Simulation summary

Within PBEsol, silicon carbide (Pm) is found to have a density of states within about 0.4 eV of the Fermi energy of 0.111 states/eV per atom. A (11-20) slab of PtSeTe (P3m1) (5.9 Å thick layer) was studied in PBE (remark: doubtful: it includes the strain energy of another functional's geometry), where its surface energy γ equals 0.68 J m-2. Within PBE, PbTaS₂ (P6₃/mmc) (remark: doubtful) is found to have a density of states within about 0.2 eV of the Fermi energy of 0.386 states/eV per atom. A (010) slab of CoMnSi (Pnma) (5.3 Å thick layer) was studied in r²SCAN (remark: doubtful), where its electron work function equals 4.73 eV. A (001) film of manganese(II) selenide (~8 Å thick) was studied in PBEsol (remark: not the ground state), where its net spin moment equals 2.32 Bohr magnetons per atom. Within PBEsol, a (010) slab of CuCoSi₂ (Pmc2₁) (5.6 Å thick layer) is found to have a surface energy γ of 1.90 J m-2. A (010) slab of BaCsI₃ (Pnma) (10.5 Å thick layer) was studied in WC, where its theoretical energy gap equals 4.00 eV. A (110) slab of Heusler FeCo₂Si (5.9 Å thick layer) was studied in SevenNet-l3i5 (machine-learned potential), where its surface energy γ equals 1.93 J m-2. Within PBE, Sb substituting for Se (SbSe) in PbLi₄Se₂I₂ (P4/mmm) (dopant: Sb, 25%) is found to have a theoretical largest gap near EF of 0.513 eV and a theoretical energy gap between occupied and unoccupied states of 0.304 eV. Within r²SCAN, Ga substituting for Al (site 3 of 4) in TiMoAl4 (Amm2) (1 in 24) is found to have a density of states within about 0.4 eV of the Fermi energy of 0.567 states/eV per atom. Within PBEsol, PdSeS (Pca21) is found to have a ΔEf of -0.29 eV atom⁻¹. Within SCAN, a (010) slab of Al₂GeSiO₇ (Cm) (11.8 Å thick layer) is found to have an EA of 3.83 eV. Within SevenNet-0 (machine-learned potential), the (10-10) surface of Ni3Sn (P63/mmc) (9.1 Å film) is found to have a surface energy γ of 1.08 J m-2. In experiments on MnGe (P213), a = 4.795 Å (B20 (FeSi type), X-ray powder diffraction). Within PBEsol, MnGe (P213) is found to have an a-axis length of 4.683 Å, a crystal density of 8.248 g/cm3, a mean nearest-neighbour distance of 2.387 Å and a shortest interatomic distance of 2.387 Å. Within LDA, a (110) slab of ZnMgTe₂ (Pmc2₁) (3.9 Å thick layer) is found to have an EA of 3.43 eV. Within MACE-MPA-0 (machine-learned potential), a (11-20) slab of NbTaC₂ (P-6m2) (4.6 Å thick layer) is found to have a surface energy γ of 2.31 J m-2. A neutral Si vacancy defect (VSi) in trichromium silicide (Pm-3n) (32-atom simulation cell, Si-rich chemical potentials) was studied in r²SCAN, where its formation energy equals 4.10 eV. Within HSE06+D3(BJ), C substituting for N (next to 3 Ge and 1 Sn) in SnGe2N4 (Imma) (6.25% C) is found to have a theoretical largest gap near EF of 0.943 eV, a theoretical energy gap between occupied and unoccupied states of 0.000 eV, a total spin moment per cell of 1 Bohr magnetons and a largest local magnetic moment (spin contribution) of 0.308 Bohr magnetons. Within PBE+D3(BJ), Ga₄TeSe₃ (P3m1) is found to have an a-axis length of 3.865 Å and a unit-cell parameter c of 16.03 Å. A neutral Al-on-Ga antisite (site 1 of 2) in GaAlP2 (R3m) (under -2.4% of biaxial strain in the (0001) plane ({111} on the underlying cubic axes), 32-atom cell, from the pure elements) was studied in PBE (remark: doubtful: it includes the strain energy of another functional's geometry), where its formation energy equals -0.48 eV. Within PBE, neutral S on the W site (SW) in a sheet of tungsten disulphide (36-atom simulation cell) is found to have an EA of 4.79 eV. Within r²SCAN, As substituting for Si (AsSi) in TiGeSi (F222) (1/12 substitution) is found to have a density of states within about 0.4 eV of the Fermi energy of 0.328 states/eV per atom. The (100) surface of SnSi4C3Ge2 (I-4m2) (6.9 Å film) was studied in PBEsol, where its electron work function equals 4.60 eV. A neutral S interstitial in CdHg2S3 (P3m1) (24-atom cell, from the pure elements) was studied in PBEsol, where its formation energy equals 1.43 eV.